Simulation summary

1. aqueous Si(OSiH3)2(OH)-OSiH3 + HF reaction (Si–O cleavage, SiO2 cluster model), 3 additional explicit water molecules, 1 M etchant, associative mechanism: r2SCAN-D4/SMD//B3LYP-D4 (remark: this method missed its lab check) Gibbs energy barrier at 25 °C (largest rise from the reactants or any minimum reached first) 52.1 kJ/mol, log10 of the Eyring rate per bond in s⁻¹ (25 °C, 1 mol/L of etchant) 3.7
2. aqueous Si–Si bond cleavage in SiH2(SiH3)-SiH3 (a cluster model of silicon) by H2O with the assistance of HF, 3 additional explicit water molecules, 1 M etchant, direct pathway without adduct formation: PBE0-D3(BJ)/SMD//B3LYP-D4 (remark: this method missed its lab check) Gibbs energy barrier at 25 °C (largest rise from the reactants or any minimum reached first) 142.7 kJ/mol, log10 of the Eyring rate per bond in s⁻¹ (25 °C, 1 mol/L of etchant) -12.2